Simulation summary

KGe3As3 [Pnma], at 300 K by r2SCAN+rVV10 → median group velocity vg of the heat carriers in the most thermally resistive direction 0.72 km s⁻¹, median lifetime of heat-carrying phonons along the direction of lowest thermal conductivity 15 ps
Bi2MgSnO6 [R3] by r²SCAN → elastic stiffness C15 -3.3 GPa